{"formula": "2H-TaS2", "sg": "P63/mmc", "xc": "PBE+rVV10L", "calculated band gap [eV]": 0.00}
{"formula": "cubic H6 Na2 Pt1", "sg": "Fm3̄m", "xc": "DFT (PBEsol)", "atomic volume [Å^3/atom]": 10.6}